Relaxed structures from a DFT study of these cases:
- an O vacancy with added H near the interface of SiO2 on Si(001)
- an O vacancy near the interface of SiO2 on Si(001)

They can include metastable forms and reference structures, such as a clean host or a free molecule. Learned potentials proposed many of the starting structures, and made any amorphous part.

A periodic cell (H7O85Si166, net moment 1 μB), relaxed in HSE06:
258
Lattice="12.1738 0 0 0 12.1738 0 -0.3008 0.1299 29.8115" pbc="T T T"
O 0.976 8.339 0.03
O 5.991 6.087 0.131
Si 9.378 11.269 0.129
O 3.825 1.387 0.249
Si 2.471 8.961 0.419
O 10.438 10.119 0.507
Si 2.274 0.932 0.566
Si 5.305 1.923 0.719
Si 4.504 5.563 0.654
Si 7.476 6.634 0.694
Si 11.736 7.692 0.652
Si 7.136 10.579 0.651
Si 11.916 3.921 0.76
Si 9.57 3.303 0.921
O 9.88 0.334 1.02
Si 2.334 10.99 1.7
Si 3.53 7.35 1.833
Si 6.126 0.085 1.946
Si 10.92 9.446 1.942
Si 1.126 2.446 1.968
Si 12.112 5.883 2.001
Si 7.217 8.604 1.951
Si 4.837 3.745 2.081
Si 8.427 4.985 2.058
Si 9.669 1.411 2.234
Si 5.334 8.023 3.248
Si 0.528 10.426 3.18
Si 4.184 11.568 3.159
Si 2.931 3.155 3.324
Si 1.777 6.654 3.27
Si 9.051 9.104 3.346
Si 7.815 0.699 3.449
Si 6.654 4.297 3.423
Si 10.261 5.57 3.402
Si 11.592 1.792 3.459
Si 3.554 1.232 4.564
Si 6.002 6.194 4.646
Si 1.135 8.559 4.553
Si 4.758 9.813 4.638
Si 10.887 3.69 4.697
Si 2.375 4.93 4.729
Si 8.45 10.972 4.679
Si -0.044 12.12 4.731
Si 7.214 2.494 4.795
Si 9.662 7.357 4.773
Si 1.786 0.624 6.016
Si 5.338 1.847 6.019
Si 0.529 4.319 6.048
Si 4.212 5.545 6.038
Si 11.532 7.985 6.027
Si 2.936 9.168 5.979
Si 6.6 10.379 6.014
Si 9.075 3.085 6.078
Si 7.808 6.749 6.063
Si 10.266 11.569 6.053
Si 5.988 0.034 7.373
Si 9.671 1.242 7.396
Si 1.15 2.467 7.365
Si 4.785 3.692 7.372
Si 8.437 4.913 7.409
Si -0.068 6.146 7.391
Si 3.571 7.365 7.378
Si 7.21 8.573 7.408
Si 10.884 9.769 7.42
Si 2.358 10.982 7.376
Si 7.82 0.65 8.726
Si 11.498 1.871 8.733
Si 2.967 3.096 8.726
Si 6.608 4.28 8.747
Si 10.274 5.532 8.744
Si 1.757 6.736 8.745
Si 4.17 11.594 8.736
Si 5.392 7.952 8.759
Si 9.046 9.159 8.769
Si 0.533 10.412 8.754
Si -0.072 0.074 10.108
Si 3.572 1.271 10.079
Si 7.227 2.466 10.106
Si 10.897 3.7 10.098
Si 2.373 4.905 10.103
Si 5.992 6.1 10.111
Si 9.635 7.316 10.124
Si 1.125 8.563 10.079
Si 4.781 9.786 10.092
Si 8.438 11.015 10.091
Si 9.059 3.099 11.449
Si 11.478 7.939 11.436
Si 2.951 9.158 11.419
Si 6.599 10.42 11.434
Si 10.262 11.646 11.446
Si 1.752 0.7 11.457
Si 5.391 1.862 11.453
Si 0.567 4.277 11.461
Si 4.179 5.501 11.495
Si 7.811 6.689 11.491
Si 7.165 8.571 12.745
Si 10.835 9.78 12.742
Si 2.35 11.003 12.719
Si 6.012 0.062 12.826
Si 9.684 1.311 12.826
Si -0.036 6.11 12.777
Si 3.548 7.358 12.81
Si 1.175 2.491 12.901
Si 4.786 3.656 12.853
Si 8.428 4.857 12.884
Si 0.521 10.366 14.024
Si 10.346 5.487 14.125
Si 5.368 7.998 14.141
Si 8.967 9.219 14.059
Si 4.143 11.576 14.104
Si 7.847 0.746 14.174
Si 11.49 1.904 14.24
Si 1.757 6.701 14.186
Si 3.023 3.043 14.304
Si 6.569 4.233 14.265
Si 9.684 7.388 15.303
Si 1.117 8.581 15.429
Si 8.392 11.051 15.448
Si -0.11 12.125 15.424
Si 5.974 6.182 15.464
Si 4.768 9.808 15.521
Si 3.587 1.111 15.607
Si 10.921 3.747 15.641
Si 2.469 4.942 15.615
Si 7.143 2.404 15.737
Si 7.949 6.615 16.609
Si 11.31 8.368 16.616
Si 1.775 0.112 16.786
Si 2.834 9.372 16.801
Si 6.435 10.941 16.753
Si 10.322 11.302 16.757
Si 8.876 3.582 16.869
Si 5.526 1.056 16.987
Si 0.638 4.438 16.974
Si 4.304 5.591 16.991
O 8.29 5.095 17.105
O 10.784 9.796 17.249
O 2.309 10.83 17.319
H 4.782 4.356 17.68
O 0.303 5.88 17.675
O 7.865 7.671 17.85
H 10.096 12.138 17.964
O 3.086 8.428 18.132
O 1.262 0.831 18.152
O 1.041 3.426 18.196
O 6.851 10.172 18.156
O 9.197 3.118 18.406
Si 4.153 7.303 18.638
Si 7.033 8.689 18.779
O 5.558 8.055 18.944
Si 1.575 2.145 19.021
O 10.3 5.482 19.032
Si 11.641 6.37 18.981
H 11.256 7.788 18.96
Si 4.585 1.354 19.198
O 3.188 2.223 19.223
Si 9.622 4.136 19.6
O 4.277 12.04 19.803
O 3.723 6.723 20.12
O 5.62 2.112 20.188
O 7.85 8.829 20.162
O 0.428 6.153 20.254
O 0.765 1.996 20.417
O 10.719 3.393 20.48
O 8.351 4.59 20.453
H 2.134 10.967 20.633
O 6.053 5.716 20.83
O 10.585 0.865 21.142
O 7.993 1.465 21.103
H 2.413 7.848 21.051
O 8.705 11.147 21.115
Si 3.46 11.395 21.071
Si 11.523 2.197 21.169
Si 4.684 6.356 21.398
Si 6.534 2.009 21.517
Si 8.142 9.684 21.503
Si 7.238 4.897 21.553
Si 9.106 0.431 21.656
Si 0.561 6.863 21.696
O 1.722 7.979 21.707
O 4.262 10.138 21.694
O 6.685 3.494 22.136
O 11.352 7.59 22.084
O 3.327 0.357 22.22
O 5.025 7.704 22.204
O 3.972 5.247 22.331
O 6.76 9.755 22.321
O 9.256 9.023 22.443
O 5.845 1.049 22.633
Si 5.254 9.254 22.595
O 11.771 2.658 22.699
O 0.821 5.635 22.702
O 7.767 5.795 22.789
Si 4.327 1.133 23.217
O 3.914 2.687 23.175
O 9.999 4.597 23.22
Si 10.405 8.219 23.212
O 9.035 0.495 23.272
Si 3.881 4.231 23.591
Si 11.006 3.503 23.847
Si 8.956 5.645 23.874
O 9.7 7.055 24.094
Si 1.094 5.262 24.232
O 11.283 9.133 24.225
O 5.008 9.427 24.193
O 2.477 4.466 24.338
O 11.304 0.25 24.481
Si 9.845 0.926 24.591
O 4.239 0.459 24.692
O 10.076 2.516 24.718
O 5.054 4.532 24.671
O -0.077 4.271 24.761
O 1.696 12.005 24.974
O 1.148 6.625 25.076
O 4.812 7.062 25.158
O 8.415 5.108 25.288
Si 5.442 8.516 25.465
O 7.064 8.507 25.629
Si 0.223 12.159 25.623
Si 11.185 9.367 25.834
Si 3.084 12.282 25.771
O 9.068 0.451 25.901
Si 4.954 5.621 25.864
O 9.597 9.418 26.107
O -0.24 10.742 26.293
Si 1.129 7.366 26.505
O 2.266 8.515 26.52
O 0.323 1.306 26.596
O 11.876 8.13 26.638
Si 8.084 9.27 26.636
O 2.914 1.395 26.747
O 6.293 5.738 26.745
O 3.298 11.007 26.734
Si 7.762 5.075 26.757
O 3.692 5.243 26.778
O 7.477 10.759 26.834
O 4.816 8.995 26.883
O 7.467 3.559 27.207
Si 8.295 12.104 27.198
Si 3.32 9.485 27.265
Si 1.566 1.929 27.477
O 1.764 3.55 27.633
O 1.407 6.208 27.622
O 7.294 1.046 27.774
Si 2.498 5.004 27.828
O 8.732 5.884 27.776
O 8.182 8.477 28.037
Si 7.297 2.523 28.425
O 9.338 11.739 28.375
Si 8.747 7.159 28.806
O 1.287 1.222 28.907
O 3.017 9.395 28.854
H -0.164 4.285 29.161
H 6.047 10.493 29.222
O 5.904 2.6 29.262
O 3.188 5.157 29.286
O 10.272 7.431 29.344
O 8.563 2.823 29.373
